Calculations on a nitrogen-for-oxygen substitution neighboring a nitrogen-for-oxygen substitution in ferroelectric orthorhombic hafnium dioxide (charge +4, at a 4-fold site of O, C1 symmetry, atom: the other of the defect's two N, with 1 N and 3 Hf as neighbours) with r2SCAN meta-GGA yield an on-site force constant along the stiffest axis (all other atoms fixed) of 127.9 eV/Å², an on-site force constant along the intermediate principal axis (all other atoms fixed) of 8.14 eV/Å² and an on-site force constant along the softest direction (all other atoms fixed) of 3.21 eV/Å².
With BEEF-vdW on rescaled rev-vdW-DF2 geometries, we obtain for the Ti(0001) slab with a single Zn-for-Ti substitution at 2.2 Å depth (remark: the same calculation in rev-vdW-DF2 missed its lab check on pure metals; magnetic, but relaxed without spin) a reaction energy ΔE for host + Zn(s) → Zn-substituted host + Ti(s) of -0.16 eV and an E_seg (vs. equivalent site 4.5 Å deep, negative when this site is preferred) of 0.18 eV.
Calculations on Al on Ga's site next to interstitial O in InGaZnO4 (P2/m) (with its cations ordered, net spin 0 μB at charge +2 and 1 μB at charge +1) with r2SCAN meta-GGA (remark: one charge would lose its carrier to a band; one vibration describes it poorly; from an extrapolated curve; such values missed their lab check) yield a Huang–Rhys factor on the q = +2 potential energy surface, starting from the q = +1 structure of 18 and a Huang–Rhys factor on the q = +1 potential energy surface, starting from the q = +2 structure of 120.
Calculations on a C atom (bonded to 3 H and Si) of gaseous trichloro(methyl)silane (SiMeCl3) (isolated molecule) with all-electron r2SCAN ΔSCF on r2SCAN+rVV10 geometries yield a C 1s binding energy shift relative to C bonded to 4 H in gas-phase CH4 of 0.06 eV.
Calculations on the reaction In-O + NH3 → In-NH2 + H-O of one molecule with one In-O bond in non-crystalline In2O3 (at one 2.1 Å bond picked for a low transition state, with the attacked In bonded to 5 O, and the leaving O to 4 In at angles of 109°, 122° and 123° to the bond, in the product) with r2SCAN+rVV10 (remark: a learned potential made the glass; other bonds change too) yield an In–O distance (attacked atom to leaving atom) of 2.60 Å, a distance between the attacked In and the N of the molecule of 2.31 Å, a N(molecule)–H(transferred) distance of 1.50 Å and a r(leaving O···transferred H) of 1.00 Å.
With rev-vdW-DF2, we obtain for the reaction Hf(CH3O)(MeCp)* → Hf(CH3O)* + (MeCp)* on Hf/N-terminated HfN(100) a Hf–C distance in the transition state, breaking bond of 2.79 Å, a ν_imag of the transition state (magnitude, slab frozen) of 21 cm^-1, a net QTAIM charge on the adsorbate in the transition state of -0.48 e and a zero-point energy contribution to the forward activation barrier of -0.05 eV.
Calculations on sphalerite-type ZnS with Mg occupying 50% of the cation sublattice (stress-free, one quasi-random Zn24Mg24S48 cell) with r2SCAN meta-GGA (remark: not checked against measurements) yield a ΔE vs. wurtzite (B4) of 5.1 meV per formula unit.
With r2SCAN meta-GGA, we obtain for the P21/c monoclinic phase of Hf0.75Zr0.25O2 with Sc dopants at 12.5% of cation sites and charge-neutralizing O vacancies at 3.12% of sites (stress-free, one quasi-random Hf21Zr7Sc4O62 cell) (remark: not checked against measurements) a mean optical dielectric constant of 4.54.
With DFT (PBEsol), we obtain for Nb diffusion along the Σ17 (530)[001] symmetric tilt grain boundary in bcc Mo (remark: the same calculation in r2SCAN missed its lab check; may depend on the cell's width) a minimum activation energy over directions, referenced to bulk diffusion of -1.18 eV and an activation energy in the easiest direction minus the bulk value, plus the segregation energy of -1.35 eV.
With r2SCAN+rVV10//rev-vdW-DF2, we obtain for CH3O* → HCHO* + H* on Al/Ru-terminated RuAl(110) (remark: not checked against measurements; the slab's lower magnetic state isn't used) a reaction energy at infinite separation of the adsorbed species of -0.39 eV.
Calculations on the reaction ScCp2Cl* + Si* → ScCp2* + SiCl* on Sc/Si-terminated ScSi(010) (axes c < a < b) with r2SCAN+rVV10//rev-vdW-DF2 (remark: the same calculation in rev-vdW-DF2 missed its lab check; no saddle, and the path may rise further) yield an energy of the highest point on the proposed path relative to the reactants adsorbed separately of 2.76 eV.
With HSE06 on r2SCAN geometries, we obtain for a Zn atom (bonded to 4 O at 1.86 to 2.04 Å) in a-InGaZnO (In:Ga:Zn = 4:1:1) (defect-free, quenched sample 6) (remark: such values missed their lab check; a learned potential made the glass) a zinc-67 quadrupolar coupling C_Q of -27.2 MHz.